First-principles data

| formula | space group | system | theory | remark | result |
|---|---|---|---|---|---|
| 180° domain wall on (110) in ferroelectric orthorhombic Pca2_1 Hf₀.₅Zr₀.₅O₂ with Hf substituted for Zr at the wall | - | with the tetragonal pattern reversed and the polar layers in register, cations ordered in planes that alternate along c, charge 0, defect at (0.5, 0, 0.5) of the non-polar parent's cell, one defect per 74 Å² of wall | r2SCAN on r2SCAN+rVV10 geometries | not checked against measurements | E_bind (defect–wall, positive when attractive) 0.007 eV; magnitude of the defect energy difference between the two domains 0.000 eV |
| SiGe (F-43m) with 6.25% of the Si atoms replaced by In (1.5×10²¹ cm⁻³) | - | ordered alloy, periodically repeated neutral dopants, lattice constants fixed at the undoped r2SCAN values, no SOC | TASK on r2SCAN geometries | the same calculation in HSE06 missed its lab check | calculated doped-minus-undoped band gap difference using the host-like band edges -0.180 eV |
| gas-phase bond fission of CHCl₃ yielding CCl₃ + H | - | - | B2GP-PLYP-D3(BJ)//ωB97X-D3(BJ) | not checked against measurements | ΔE_diss(0 K) 3.85 eV |
| polar orthorhombic (Pca21) ZrO2 with Gd on 12.5% of the cation sites, Si on 6.25% of the cation sites and compensating vacancies on 3.12% of the O sites | - | stress-free, one quasi-random Zr26Gd4Si2O62 cell, single domain, axis 1 the long one and 3 along the polarization as counted from fluorite | HSE06 | not checked against measurements; the polar phase is strongly distorted | e31 -1.10 C/m2; e32 -1.12 C/m2; e15 0.00 C/m2; e24 0.66 C/m2 |
| the reaction SiH2F* → SiH2* + F* on Ni-terminated δ-Ni2Si(100) (axes b < a < c) | - | - | harmonic transition-state theory on optB88-vdW//rev-vdW-DF2 | the same calculation in rev-vdW-DF2 missed its lab check on barriers | 200 °C forward rate constant, log10(k/s⁻¹) 0.5; 300 °C forward rate constant, log10(k/s⁻¹) 2.7; 400 °C forward rate constant, log10(k/s⁻¹) 4.3; log10 of the reverse rate coefficient in s⁻¹ per surface site at 300 °C, for unit coverages of the reacting species 9.6 |
| the reaction Ru(dmbd)(CO)3(g) + 10 N2O(g) → Ru(s) + 4 CO2(g) + 5 CO(g) + 5 H2(g) + 10 N2(g) | - | dmbd: 2,3-dimethylbutadiene | ωB97M(2) with measured sublimation enthalpies | the same calculation in ωB97M-V missed its lab check | 298 K reaction enthalpy -25.21 eV |
| Si(100)-(2×1), with one OH and one H on each dimer, and every OH on the same side of the row | - | band of the O-H stretch of OH bonded to Si (one mode per cell) at the reacting site before the step O-H* + SiMe3(NMe2) → O-SiMe3* + HNMe2, 1.2 nm² cell | PBEsol | not checked against measurements | per-cell infrared absorption intensity for light polarized normal to the surface 17 km/mol |
| 3C-SiC | F-43m | interstitial Pd | DD-RSH-CAM | a lower state may be missing; less sure for a partly filled d or f shell; this method missed its lab check | (+/2+) charge transition level above the VBM 0.47 eV; (+/2+) charge transition level below the CBM 1.97 eV; (0/+) charge transition level above the VBM 1.07 eV; (0/+) charge transition level below the CBM 1.37 eV |
| clean W(110) surface | - | reaction HfI4 → HfI4* (between the inhibitors) at a full inhibitor layer of (dimethylamino)trimethylsilane (bound by SiMe3(NMe2) → SiC5H14N* + ½ H2; 2.0 per nm²), supercell area of 1.48 nm² | rev-vdW-DF2//r2SCAN+rVV10 | not checked against measurements; the inhibitors move aside, over an unknown barrier; the top may be a constrained point on the way into the layer | transition-state energy relative to the separated reactants -0.24 eV; reaction barrier from the adsorbed state 0.17 eV |
| the gas-phase dissociation c-C3F6⁻ → C3F5⁻ (SMILES F[C]1C(F)(F)C1(F)F) + F | - | parent molecule: hexafluorocyclopropane | ωB97M-V//ωB97X-D3(BJ) | not checked against measurements | dissociation energy at 0 K 2.50 eV |
| free-standing (100) slab of antipolar orthorhombic (Pbca) ZrO₂ with 7 cation layers | - | 10.1 x 5.3 x 5.1 Å reference cell for hkl, uncovered surfaces | r2SCAN+rVV10 | not checked against measurements | surface energy per unit area (mean of both faces) 2.19 J/m^2; ΔE vs. bulk monoclinic (P21/c) 542.6 meV per cation; bulk energy of the parent phase with respect to monoclinic P21/c bulk 21.0 meV per cation; magnitude of the vacuum-level step across the film 0.12 eV |
| aqueous SiH₂(SiH₃)-H + H2O reaction (Si-H cleavage, Si cluster model) | - | in neat water with 3 additional explicit waters, direct route without adduct formation | B3LYP-D4/C-PCM | this method missed its lab check | Gibbs energy change at 25 °C on going from the structure at the foot of the ωB97M-V barrier to the one at its top 144.1 kJ/mol |
| gaseous AlMe(NH2)⁺ | - | singlet, cation of: amido(methyl)aluminium | ωB97X-D3(BJ) | - | net atomic charge of aluminum in the Hirshfeld scheme 0.99 e; q_Hirshfeld(CH₃) 0.04 e; Hirshfeld charge of the amido ligand -0.03 e |
| isolated neutral Sn–Pb atom pair | - | lowest-energy electronic solution found | scalar-relativistic r2SCAN | - | energy difference ΔE between the second-lowest and lowest electronic configurations found at a separation of 2 Å 0.30 eV; energy difference ΔE between the second-lowest and lowest electronic configurations found at a separation of 2.2 Å 0.32 eV; energy difference ΔE between the second-lowest and lowest electronic configurations found at a separation of 2.4 Å 0.34 eV |
| Si(CH₃)₃(N(C(CH₃)(NCH₃))(CH₃)) adsorbed on the (0001) surface of cobalt | - | - | RPBE//rev-vdW-DF2 | the same calculation in rev-vdW-DF2 missed its lab check | Ead (negative = bound) 1.11 eV; formation energy relative to CH₄(g), NH₃(g), SiH₄(g) and H₂(g) 7.52 eV |
| gaseous InHEt | - | name: ethylhydridoindium | ωB97M-V//ωB97X-D3(BJ) | - | In 5p contribution to the orbital from which the electron is removed in vertical ionisation 44 %; In 5s contribution to the orbital from which the electron is removed in vertical ionisation 23 %; C 2p contribution to the orbital from which the electron is removed in vertical ionisation 14 %; H 1s contribution to the orbital from which the electron is removed in vertical ionisation 11 %; ionized-orbital character not attributable to occupied free-atom shells (vertical ionization) 7 %; RMS radius of the vertically ionized orbital 1.9 Å |
| In-Ga-O in the amorphous phase (In:Ga at. ratio 1:2) | - | O atom (bonded to 3 In and 1 Ga; 3.44 Å from the defect) at interstitial H (charge -1; as H on metal; nearest metals Ga at 1.8 Å, In at 1.9 Å, In at 2.7 Å, Ga at 2.9 Å and Ga at 3.4 Å) | r2SCAN | such values missed their lab check; a learned potential made the glass; usually not the lowest form at this charge | C_Q(¹⁷O) 1.55 MHz; η (EFG) 0.54 |
| erbium-doped ZrO₂ in the polar Pca2_1 phase, Er on 6.25% of cation sites with compensating V_O on 1.56% of O sites | - | biaxially strained (+2%) (111) film, one Zr₃₀Er₂O₆₃ special quasi-random supercell, monodomain state, direction 1 the long axis and direction 3 the polar axis, with P measured from fluorite | r2SCAN+rVV10 | not checked against measurements | e33 -1.39 C/m2; e31 -2.08 C/m2; e32 -2.06 C/m2; e15 -0.28 C/m2; e24 0.78 C/m2 |
| amorphous In-Ga-Zn-O (In:Ga:Zn = 4:1:1) | - | O atom (bonded to 2 In and 2 Ga at 1.86 to 2.33 Å), pristine structure from quench run 1 | LAK on r2SCAN geometries | such values missed their lab check; a learned potential made the glass | C_Q(¹⁷O) -2.23 MHz |
| gaseous NbCl4(NEt2) | - | - | PBE0-D3(BJ) | - | dipole moment μ 5.43 D; orbital energy of the HOMO -7.92 eV; calculated energy difference between the LUMO and the HOMO 4.46 eV; zero-point correction 380.2 kJ/mol; standard-state entropy at 298 K 515 J/(mol K); strongest infrared absorption peak, harmonic wavenumber 376 cm⁻¹ |
| amorphous InGaZnO4 | - | O atom (neighbours Ga at 1.85 Å (which has 4 O), In at 2.12 Å (5 O), In at 2.15 Å (5 O); 3.6 Å from the defect) at an O vacancy (charge 0; the missing O was bonded to 3 In and 1 Ga; nearest metals Ga at 1.4 Å, In at 1.9 Å, In at 2.2 Å, In at 2.6 Å and Ga at 3.4 Å) | LAK with a full core hole on r2SCAN geometries | such values missed their lab check; a learned potential made the glass | O K-edge absorption onset shift relative to the same atom without the defect -0.10 eV; E_centroid(with defect) − E_centroid(without defect) for the same atom's O K-edge absorption 0.32 eV |
| bare C54 TiSi₂(001) surface | - | inhibitor layer of (dimethylamino)trimethylsilane (bound by SiMe3(NMe2) → SiC3H9* + C2H6N*), supercell area of 1.57 nm² | RPBE//r2SCAN+rVV10 | r2SCAN+rVV10 missed its lab check on layers' densities and losses; the slab has a lower form | saturation coverage θ_sat (filled until no sites remain or further molecules gain over 0.5 eV less than the first) 1.3 molecules per nm² |
| Hf₀.₅Zr₀.₅O₂ in the tetragonal P42/nmc phase with 6.25% germanium substitution on the cation sublattice | - | epitaxial constraint: polar phase (111), biaxial strain -3%, orientation of lowest energy for this phase, 1 SQS, Hf₁₅Zr₁₅Ge₂O₆₄ | r2SCAN+rVV10 | not checked against measurements; the tetragonal cell is distorted, and is tetragonal only on average | one third of the trace of the optical dielectric tensor 4.80 |
| β-Si3N4(0001) with 6.0 OH and 6.0 NH per nm², carrying the product of Ru(dmbd)(CO)3 → Ru(dmbd)(CO)2* + CO | - | reaction Ru(dmbd)(CO)2* + H2 → Ru(dmbd)(CO)2(H2) (which leaves the surface), at a gas pressure of 10 Pa, in a 1.50 nm² simulation cell | transition-state theory on HSE06-D3(BJ)//r2SCAN+rVV10 | not checked against measurements; the saddle may be that of another motion; the slab has a lower form | log10(r_net / s⁻¹) per site at 150 °C, competing reactions neglected -0.4; log10(r_net / s⁻¹) per site at 250 °C, competing reactions neglected 0.5; log10(r_net / s⁻¹) per site at 350 °C, competing reactions neglected 1.2; log10(r_net / s⁻¹) per site at 450 °C, competing reactions neglected 1.7 |
| wurtzite Al₀.₆₇Sc₀.₃₃N alloyed with Ti at 2.08% of the metal sites and C at 2.08% of the non-metal sites | - | cell relaxed to zero stress, single Al₃₁Sc₁₆TiCN₄₇ SQS, all units switched together via the layered hexagonal phase | LDA | not checked against measurements | energy barrier for polarization reversal 39.9 meV per formula unit; relative energy of the reversed state (initial state = 0, dopants not redistributed) 1.9 meV per formula unit; spontaneous polarisation along c, taken as half the switched charge 105.5 μC/cm2 |
| SiMe3(NHSiMe3) adsorbed on bare CoSi2(111), ending in a Si-Co-Si trilayer | - | not dissociated, surface concentration 0.91E14 cm-2 | r2SCAN+rVV10 | - | E_def(surface) 0.00 eV; adsorbate deformation energy 0.04 eV; interaction energy (E_int) of the distorted fragments, adsorbate and surface -0.64 eV; Ec^nl contribution to E_ads -0.51 eV |
| GaAl7N8 | Cm | Na on Al's site, an ordered alloy, on the 2a site with 4 N neighbours at a mean 1.90 Å | HSE06 | a lower state may be missing | 0–0 transition energy for electron capture starting from charge state -1 3.41 eV; dFC (electron capture, initial charge state -1) 0.77 eV; average phonon energy ⟨ħω⟩ for electron trapping at a defect of charge -1 74 meV; Huang–Rhys factor S (lower bound, electron capture, q = -1) 10.4; classical ΔEb for nonradiative electron capture at charge -1 2.29 eV; luminescence peak if a centre of charge -1 captures an electron radiatively 2.65 eV |
| the gas-phase dissociative electron attachment e⁻ + AsOBr2 → AsOBr⁻ + Br | - | - | B2GP-PLYP-D3(BJ)//ωB97X-D3(BJ) | not checked against measurements | thermodynamic threshold energy at 0 K -1.13 eV |
| the Ru adatom on Al-terminated CsCl-type RuAl(100) | - | ideal cut, lowest-energy termination | r2SCAN + transition-state theory with r2SCAN vibrations | this method missed its lab check on pure metals' adatoms; uses lower magnetic states in which it wasn't relaxed | base-10 logarithm of the defect diffusion coefficient (cm²/s) at 300 °C -15.1; decimal logarithm of the thickness-weighted surface mass diffusivity δD in cm³/s at 100 °C in the stoichiometric crystal -53.3; decimal logarithm of the thickness-weighted surface mass diffusivity δD in cm³/s at 300 °C in the stoichiometric crystal -38.1; decimal logarithm of the thickness-weighted surface mass diffusivity δD in cm³/s at 400 °C in the stoichiometric crystal -33.8 |
| gaseous SeMe(SH) | - | name: methyl(sulfanyl)selenium | ωB97M-V//ωB97X-D3(BJ) | - | energy of the relaxed cation relative to the cation at the neutral geometry -0.61 eV |
| BPSG with an atomic ratio B:P:Si = 3:2:14 (modeled as Si₂₈B₆P₄O₇₅) | - | reaction P-O + H2O → P-OH + H-O of one molecule with one P-O bond, mean of representative bonds, n = 3 | PBE0-D3(BJ) on r2SCAN+rVV10 geometries | barely checked against measurements; the glass is a bond-switching model; probably about 0.2 eV too low, to judge by coupled cluster on molecules; the H passes by way of another atom; at some sites a higher saddle may lie on the way | E(TS) − E(free molecule) − E(empty glass) 1.33 eV |
| wurtzite ZnO | P63mc | P on Zn's site, charge +3, no free-carrier scattering, 1e20 defects/cm³, averaged over directions | r2SCAN + T-matrix and Boltzmann transport | this method missed its lab check on dopants that give free carriers; the defect's scattering is probably a little low | lattice thermal conductivity at 300 K with defect scattering from force-constant changes only 23.1 W/m-K |